We ran r2SCAN on a Zn atom (neighbours O at 1.89, 1.94, 1.96 and 2.07 Å; nearest metal In at 3.05 Å; 4.71 Å from the defect) at an O vacancy (charge +1; the missing O was bonded to 2 In and 1 Ga; nearest metals Ga at 1.8 Å, In at 2.1 Å, Zn at 3.3 Å, In at 3.5 Å and In at 3.7 Å) in low-density a-InGaZnO4 model with ρ = 4.75 g·cm⁻³ (remark: not checked against measurements; a learned potential made the glass; the isotropic part lacks core polarization; this form is never the stable one in HSE06) and found that its isotropic ⁶⁷Zn hyperfine coupling is 12.3 MHz, its principal ⁶⁷Zn hyperfine value (smallest in size) is 11.4 MHz, its principal ⁶⁷Zn hyperfine value (middle in size) is 11.6 MHz and its principal ⁶⁷Zn hyperfine value (largest in size) is 13.7 MHz.

When an isolated neutral F–Br atom pair (lowest state found, impact parameter b = 0, vs. Ecm) is calculated with scalar-relativistic PBE0 (remark: not checked against measurements), the distance of closest approach (at 1 eV) is 1.391 Å, the distance of closest approach (at 3 eV) is 1.332 Å, the distance of closest approach (at 10 eV) is 1.209 Å, the distance of closest approach (at 30 eV) is 1.049 Å, the distance of closest approach (at 100 eV) is 0.845 Å and the distance of closest approach (at 300 eV) is 0.644 Å.

We ran r²SCAN on PBEsol geometries on randomly placed F atoms on Ir sites in IrAl [Pm-3m] (6% of Ir sites, equivalent to 2.8 per 100 total lattice sites) (remark: many defects may have changed form on relaxing) and found that its density of states at the Fermi level is 0.14 states/(eV atom).

When the reaction HfCl4 → HfCl3* + Cl* (dissociative adsorption) on clean (010) face of β-Ga2O3 (in-plane supercell area 1.37 nm²) is calculated with ωB97M-V//r²SCAN+rVV10 (remark: not checked against measurements), the adsorption energy before reaction (negative if bound) is -4.02 eV, the reaction energy (from the separated reactants to the product) is -4.20 eV and the reaction energy (from the separated reactants to the product, at the best site found) is -4.64 eV.

When the gas-phase dissociative ionization e⁻ + HfBr(NMe2) → Hf(NMe2) + Br⁺ + 2 e⁻ is calculated with B2GP-PLYP-D3(BJ)//ωB97X-D3(BJ) (remark: not checked against measurements; includes a large, rough spin-orbit shift; the spin-orbit correction may lower a closed shell slightly too much), the thermochemical threshold energy at 0 K is 16.31 eV.

We ran scalar-relativistic Hartree-Fock on an isolated neutral Ar–Ba atom pair (lowest-lying state found, measured from the free-atom dissociation limit) (remark: not checked against measurements) and found that its interaction energy (1.2 Å apart) is 98.21 eV, its interaction energy (1.3 Å apart) is 70.87 eV, its interaction energy (1.4 Å apart) is 51.68 eV, its interaction energy (1.5 Å apart) is 37.87 eV, its interaction energy (1.6 Å apart) is 27.74 eV and its interaction energy (1.8 Å apart) is 15.05 eV.

When a surface Si atom (bonded to Si and 3 Ti, and to N of the adsorbate; level with the adsorbate-free surface's top heavy atom; one of 2 alike) beside intact adsorbed NO on bare, unpassivated (001) surface of the C54 polymorph of TiSi2 (at a coverage of 0.64/nm²) is calculated with r²SCAN on r²SCAN+rVV10 geometries (remark: the thin slab distorts; the surface is metastable, as it has a lower form; at best metastable, as a reacted form is lower), the Bader charge of Si (ground state) is 0.21 e and the Bader charge of Si (with the core hole, counting its charge) is -0.32 e.

When gaseous FeF2(CO)3 (name: tricarbonyldifluoroiron) is calculated with r²SCAN-D4//ωB97X-D3(BJ) (remark: not checked against measurements), the vertical ionization energy is 8.81 eV and the vertical electron affinity is 1.02 eV.

We ran rev-vdW-DF2 on cyclo[C(CH2)CHCHCHCH] adsorbed on Ir(211) and found that its zero-point energy change on adsorption is 0.04 eV, its net Bader charge on the adsorbate is -0.10 e, its work function change on adsorption (one adsorbate per 1.09 nm²) is -0.95 eV and its highest harmonic wavenumber of the adsorbate is 3119 cm-1.

We ran transition-state theory on optB88-vdW//r²SCAN+rVV10 on the reaction MoCl5 → MoCl4* + Cl* at a full inhibitor layer of trimethoxy(propyl)silane (bound by Si(nPr)(OMe)3 → SiC5H13O2* + CH2O* + ½ H2; 2.0 per nm²) on pristine Mo(110) (surface cell area 1.54 nm², p = 10 Pa) (remark: not checked against measurements; an upper limit; the inhibitors move aside, over an unknown barrier; with estimated vibrations) and found that its log10 of the reaction probability per collision (400 °C) is 0.0.

When oxygen vacancy (V_O) close to the interface between amorphous HfO2 and amorphous InGa3Zn2O8 (d = 2.0 Å from interface 2 into a-HfO2, local coordination 3 × Hf, EF = EV (a-InGa3Zn2O8), μ ref. O2 molecule) is calculated with HISS (remark: one site in one model; not converged with the cell's size; a lower structure may be missing; not checked against measurements), the formation energy (charge +2) is -2.29 eV.

When an isolated pair of neutral Li and Ar atoms (lowest electronic state found, the interaction energy over the bare nuclei's repulsion) is calculated with scalar-relativistic r²SCAN (remark: not checked against measurements), the screening function (2 Å apart) is 0.00138, the screening function (2.2 Å apart) is 0.000842, the screening function (2.4 Å apart) is 0.000591, the screening function (2.6 Å apart) is 0.000457, the screening function (2.8 Å apart) is 0.000362 and the screening function (3 Å apart) is 0.000278.